Simulation summary

We ran r2SCAN meta-GGA on B6Co13Ni10 (Fm-3m, No. 225) and found that its energy of formation is -0.11 eV/atom. We ran HSE06 hybrid DFT on NO9P3 (Cc, No. 9) and found that its energy of formation is -1.62 eV/atom. We ran r2SCAN+rVV10 on LaNi2Te5Y (P4mm, No. 99) and found that its energy of formation is -0.82 eV/atom. We ran r2SCAN+U on Fe2Na4O12OsRu (P-1, No. 2) and found that its energy of formation is -1.51 eV/atom. We ran r2SCAN meta-GGA on AsGa5Sc (P-1, No. 2) and found that its energy of formation is -0.36 eV/atom. When CuH6RaRh (Pbcm, No. 57) is calculated with r2SCAN meta-GGA, the energy of formation is -0.36 eV/atom. We ran r2SCAN meta-GGA on Hf2O5Pd (P21/c, No. 14) and found that its energy of formation is -2.84 eV/atom. When Ag5BiS3Se (P21, No. 4) is calculated with r2SCAN+rVV10, the energy of formation is -0.17 eV/atom. We ran r2SCAN+rVV10 on CrNbO7Y (P21/c, No. 14) and found that its energy of formation is -2.77 eV/atom. When CuSi2 (Cmcm, No. 63) is calculated with r2SCAN meta-GGA, the energy of formation is 0.17 eV/atom. When MoO3Sn (P-1, No. 2) is calculated with r2SCAN+rVV10, the energy of formation is -1.81 eV/atom. We ran r2SCAN meta-GGA on BaCr5Fe3 (P-3m1, No. 164) and found that its energy of formation is 0.21 eV/atom. We ran r2SCAN meta-GGA on Mg2O4Ta (P1, No. 1) and found that its energy of formation is -2.91 eV/atom. We ran r2SCAN+U on SrTiO2 (Pmma) and found that its energy of formation is -2.76 eV/atom. When Mo4NaO12 (I-42m, No. 121) is calculated with r2SCAN+U, the energy of formation is -1.96 eV/atom. We ran HSE06 hybrid DFT on bismuth ferrite (BiFeO3) (R-3, No. 148) and found that its energy of formation is -1.32 eV/atom. We ran r2SCAN+rVV10 on Bi2GaGe (R3m, No. 160) and found that its energy of formation is 0.10 eV/atom. We ran r2SCAN meta-GGA on As3Ba3Rh (C2/m, No. 12) (no spin) and found that its energy of formation is -1.16 eV/atom. When PrPtSn (F-43m, No. 216) is calculated with r2SCAN meta-GGA, the energy of formation is -1.01 eV/atom. When Ba4Zn3Fe2Si3O16 (P1) is calculated with r2SCAN meta-GGA, the energy of formation is -2.62 eV/atom. We ran r2SCAN+U on CuO3Ru (Im-3, No. 204) and found that its energy of formation is -1.01 eV/atom. When Al4O5 (P21, No. 4) is calculated with r2SCAN meta-GGA, the energy of formation is -2.97 eV/atom. When tetragonal CoRh2Sb is calculated with r2SCAN meta-GGA, the energy of formation is -0.24 eV/atom. We ran r2SCAN+rVV10 on As2SeY2Zn (R-3m, No. 166) and found that its energy of formation is -1.40 eV/atom.